{"compound": "Ga3PAs2", "space_group": "C2", "system": "(100) surface, 5.9 Å film", "method": "HSE06", "electron affinity [eV]": 4.64}
{"compound": "ScBr3", "system": "substitutional Se impurity at the Br site (Se_{Br}) in a sheet, x_Se = 4.17%", "method": "HSE06", "electron affinity [eV]": 5.60}
{"compound": "ordered AlP0.8Sb0.2(100) surface", "space_group": "I-4", "system": "13.3 Å thick film", "method": "SCAN+rVV10", "electron affinity [eV]": 4.39}
{"compound": "Sn2GeS3", "system": "ultrathin sheet", "method": "WC", "electron affinity [eV]": 3.24}
{"compound": "RbBS3(001) surface", "space_group": "P21/c", "system": "8.4 Å thick film", "method": "HSE06", "electron affinity [eV]": 1.93}
{"compound": "Ga5AlN3As3", "space_group": "P31m", "system": "(10-10) surface, 10.7 Å film", "method": "r2SCAN+SOC", "electron affinity [eV]": 4.32}
{"compound": "Cd3HgS2Te2(11-20) surface", "space_group": "P3m1", "system": "4.4 Å thick film", "method": "HSE06", "electron affinity [eV]": 3.24}
{"compound": "RbKCdO2", "space_group": "I4mm", "system": "(110) surface, 8.5 Å film", "method": "PBEsol", "electron affinity [eV]": 2.17}
{"compound": "Pb2Sn2S3Se(110) surface", "space_group": "P4mm", "system": "8.8 Å thick film", "method": "PBEsol", "electron affinity [eV]": 3.64}
{"compound": "alpha-LiMgN(110) surface", "space_group": "F-43m", "system": "7.0 Å thick film", "method": "LDA", "electron affinity [eV]": 2.98}
{"compound": "Ga2AsSb", "space_group": "Pmn21", "system": "(100) surface, 8.3 Å film", "method": "PBEsol", "electron affinity [eV]": 4.01}
{"compound": "ordered AgTe0.5S0.5(110) surface", "space_group": "Cmc21", "system": "4.1 Å thick film", "method": "HSE06", "electron affinity [eV]": 3.36}
{"compound": "CdHgTe2", "system": "(001) film, about 12 Å thick (on the ordered crystal's own axes)", "method": "optB86b-vdW", "electron affinity [eV]": 4.10}
{"compound": "BiTe2", "space_group": "C2/m", "system": "ultrathin sheet, 1-layer", "method": "r2SCAN+D3(BJ)", "electron affinity [eV]": 4.14}
{"compound": "MgBrAt", "space_group": "C2/m", "system": "ultrathin sheet, 1-layer", "method": "HSEsol", "electron affinity [eV]": 2.47}
{"compound": "RbCaF3", "space_group": "P4/mbm", "system": "(100) surface, 12.5 Å film", "method": "r²SCAN", "electron affinity [eV]": 1.16}
{"compound": "MnBr2", "space_group": "P63mc", "system": "ultrathin sheet, 3-layer-thick film", "method": "LDA", "electron affinity [eV]": 4.92}
{"compound": "KAsF6", "space_group": "C2/m", "system": "(001) surface, 8.4 Å film", "method": "PBEsol", "electron affinity [eV]": 4.25}
{"compound": "RbMgSbBr6", "space_group": "P312", "system": "(11-20) surface, 10.6 Å film", "method": "r²SCAN", "electron affinity [eV]": 3.84}
{"compound": "MgCd2Zn3S6(10-10) surface", "space_group": "P31m", "system": "5.9 Å thick film", "method": "MGGAC", "electron affinity [eV]": 3.24}
{"compound": "AgSnSb", "space_group": "F-43m", "system": "(110) surface, 7.1 Å film", "method": "LAK", "electron affinity [eV]": 4.21}
{"compound": "Cs5H4Br(010) surface", "space_group": "C2/m", "system": "9.1 Å thick film", "method": "r2SCAN+D3(BJ)", "electron affinity [eV]": 0.46}
{"compound": "Sc4GeTe4(110) surface", "space_group": "C2/m", "system": "11.3 Å thick film", "method": "PBEsol", "electron affinity [eV]": 4.33}
{"compound": "SrAuAs(11-20) surface", "space_group": "P-6m2", "system": "4.4 Å thick film", "method": "r²SCAN", "electron affinity [eV]": 2.92}
{"compound": "RbMgAgTe2(100) surface", "space_group": "I-4m2", "system": "9.0 Å thick film", "method": "HSE06", "electron affinity [eV]": 2.54}
{"compound": "Sb2S2Te", "space_group": "R3m", "system": "ultrathin sheet, 1-layer", "method": "vdW-DF3-opt2", "remark": "doubtful", "electron affinity [eV]": 4.29}
{"compound": "Pb4GeTe5(11-20) surface", "space_group": "R-3m", "system": "8.9 Å thick film", "method": "HLE16", "electron affinity [eV]": 4.28}
{"compound": "CsSnSbBr6", "space_group": "P312", "system": "(11-20) surface, 3.7 Å film", "method": "PBEsol", "electron affinity [eV]": 3.75}
{"compound": "MgTiN2(11-20) surface", "space_group": "R-3m", "system": "13.5 Å thick film", "method": "r²SCAN", "electron affinity [eV]": 3.26}
{"compound": "Cd2SSe", "space_group": "I-42d", "system": "(110) surface, 6.3 Å film", "method": "HISS", "electron affinity [eV]": 3.72}
{"compound": "AlBNP(11-20) surface", "space_group": "P3m1", "system": "9.5 Å thick film", "method": "HSE06", "electron affinity [eV]": 3.06}
{"compound": "MgSbSe2Br", "space_group": "C2/m", "system": "(010) surface, 7.9 Å film", "method": "HSE06", "electron affinity [eV]": 3.79}